hexagonal KNaS in P6₃/mmc | PBEsol (remark: doubtful; without LO-TO splitting) | highest optical phonon frequency at Γ: 250 1/cm
monoclinic Cs₂Ac₂SeS₃ in Pm | PET-OMat-S (machine-learned potential) | GH: 17.74 GPa | modulus of elasticity (Hill average): 44.74 GPa | max. Γ phonon freq. (computed cell): 221.9 1/cm | formation energy referenced to the R3̄m phases of CsAcS₂ and CsAcSe₂: 3.093 meV atom⁻¹ | Poisson's ratio from the Hill-averaged bulk and shear moduli: 0.261 | vL (polycrystal): 3.281 km/s
MgAl₂O₄ spinel | DD-PBE0 | calculated bandgap: 8.89 eV
monoclinic Sr₂CuSn₃ in Cm | MACE-MPA-0 (machine-learned potential) | bulk elastic modulus: 37 GPa
monoclinic Ba₂Bi₂O₂S₃ in C2/m, -0.75% (100) biaxial strain | r2SCAN0 | calculated bandgap: 3.12 eV
HfTaGaC in P-3m1, +1% biaxial strain in the (11-20) plane | PBEsol | average volume per atom: 15.1 Å3/atom
tetragonal K₄Na₄SOSe₂ in I4mm | TM (remark: doubtful: the cell isn't fully relaxed) | formation energy from the elements: -1.12 eV/atom
rhombohedral In₂Al₂As₃Bi in R3m | PBEsol | lowest ω_opt(Γ) (< 0 if imaginary): 18.84 1/cm
trigonal W₂Al in P3̄m1 | HSE06 | θD from elastic constants: 377.2 K
CsLiSO4 in F-43m | HSE06 | calculated bandgap: 7.08 eV
orthorhombic MgSiPBi in I2₁2₁2₁ | GW (G0W0@r2SCAN) | calculated bandgap: 0.94 eV
tetragonal WGeSi in I4mm | PBEsol (remark: without LO-TO splitting) | highest optical phonon frequency at Γ: 369 1/cm
orthorhombic HfTiSi₂O₈ in C222, ε_[010] = -2.25%, uniaxial | r²SCAN | average volume per atom: 10.5 Å3/atom
AuAs in I4/mmm, on the lattice of AuSb | LAK | average DOS within approximately ±0.2 eV of the Fermi level: 0.370 states/eV per atom | average band velocity magnitude at EF: 9.373 10⁵ m/s
tetragonal V₃Re in P4/mmm | HSE06 | lowest ω_opt(Γ) (< 0 if imaginary): 141.7 1/cm
tetragonal ScTi₂InC in P4/mmm | N12 | average volume per atom: 15.7 Å3/atom
rhombohedral In₂Ga₃Sb₃As₂ in R3m | rev-vdW-DF2 | formation energy from the elements: -0.13 eV/atom
theta-MnN in I4/mmm, +0.8% biaxial strain in the (001) plane | WC | average DOS within approximately ±0.4 eV of the Fermi level: 0.439 states/eV per atom | largest atomic spin magnetic moment: 3.093 Bohr magnetons [observed: unstrained MnN (θ, tetragonally distorted rocksalt, I4/mmm): ordered moment = 3.3 μB (for Mn, 298 K, neutron powder diffraction)]
tetragonal Ca₂MgNSb in P4/mmm | LDA | lowest ω_opt(Γ) (< 0 if imaginary): 90.81 1/cm
tetragonal BaSr₃Hf₄O₁₂ in P4/mmm | PBEsol (remark: without LO-TO splitting) | highest optical phonon frequency at Γ: 798 1/cm
trigonal ordered Sn₀.₂₅Ge₀.₇₅Te in P3m1 | vdW-DF3-opt2 | average volume per atom: 31.5 Å3/atom
Pb2BiNbO6 in P4/mmm | mBEEF | calculated bandgap: 0.00 eV
tetragonal Ag₂InBS₄ in I4̄ | vdW-DF-cx | calculated bandgap: 1.13 eV
tetragonal MgZr₄Ag in P4/mmm | EAM (force field) | GH: 30.31 GPa | modulus of elasticity (Hill average): 82.20 GPa | elastic modulus C11: 151.2 GPa | elastic modulus C12: 52.81 GPa | elastic modulus C13: 84.18 GPa | elastic modulus C33: 111.5 GPa
2H-AlP, +1.6% (0001) biaxial strain | LDA | calculated Eg (direct): 2.000 eV [observed: unstrained AlP (zincblende, F-43m): smallest direct gap = 3.62 eV (300 K, excitonic gap, photoluminescence)]
monoclinic ordered Cs₀.₂Rb₀.₈F in C2/m | PBEsol | calculated bandgap: 5.53 eV
cubic Pt₆AuSb in Fm3̄m | r²SCAN | calculated bandgap: 0.00 eV
orthorhombic ordered Mg₀.₇₅Zn₀.₂₅Se in Amm2 | r²SCAN | lowest ω_opt(Γ) (< 0 if imaginary): 24.85 1/cm | ε∞ (isotropic average): 4.506 | direction-averaged n(0): 2.123
trigonal Ga₄B₂As₃Sb₃ in P3m1 | PBEsol | formation energy from the elements: 0.19 eV/atom
rhombohedral Pb₃MgSe₂Te₂ in R3m | PBEsol | bulk elastic modulus: 50 GPa
MoMnFeAl in P4mm, +1.2% biaxial strain in the (100) plane | LAK | average DOS within approximately ±0.2 eV of the Fermi level: 0.365 states/eV per atom | average band velocity magnitude at EF: 2.714 10⁵ m/s | strain-induced change in total energy: 5.144 meV atom⁻¹ | half-trace of the in-plane stress tensor (compression negative): 5.455 GPa
RuCoNiAl3 in P4mm, +2% biaxial strain in the (110) plane | MACE-MPA-0 (machine-learned potential) (remark: without LO-TO splitting) | highest optical phonon frequency at Γ: 315 1/cm